| Formula | Symmetry | Case | Functional | Long-wavelength refractive index (HSE06-IPA) | Δn(ω→0) (IPA on HSE06 bands) |
|---|---|---|---|---|---|
| Cu2MgSnSe4 | I-4 | wavelength: 230 | HSE06 with independent particles, at long wavelengths | 2.65 | 0.016 |